DFT results

DFT-PBEsol gives La3 O12 Ta2 Y2 [Cm, monoclinic] an arithmetic mean of the Voigt and Reuss shear moduli of 61.55 GPa, a Young's modulus E in the Hill approximation of 162.3 GPa, a highest Gamma-point phonon wavenumber of the calculated cell of 729.7 1/cm, a ΔH_mix relative to La₅Ta₂O₁₂ (C2/m) and Y₅Ta₂O₁₂ (C2/m) of 24.32 meV atom⁻¹, a VRH Poisson's ratio of 0.318 and a longitudinal acoustic velocity (polycrystalline average) of 5.751 km/s.
PET-MAD-S 1.6 (machine-learned potential) gives N6 Sr1 [Fddd, orthorhombic] (at a pressure of 5 GPa) a mean atomic volume of 14 Å³/atom.
MGGAC gives Ni1 Pt1 Ti1 Zn1 [I4̄m2, tetragonal] (-1.5% uniaxial strain parallel to [100]) (remark: doubtful: the average over energy may be far from the value at the Fermi level itself, and can even change the other way) a D(E) averaged from about 0.2 eV below to about 0.2 eV above E_F of 0.492 states/eV per atom.
DFT-PBEsol gives Cu5 Sb1 Ti1 [P4/mmm, tetragonal] a softest optical mode frequency at q = 0 (negative if unstable) of 77.86 1/cm.